Computed values

crystal & symmetry & method & remark & energy of mixing ΔE$_{mix}$ (reference states: CsLaSi$_{4}$ and RbLaSi$_{4}$, both in space group C2221) [meV per atom] \\
\hline
CsRbLa2Si8 & C2 & DFT-PBE & doubtful: it includes the strain energy of another functional's geometry & 2.230 \\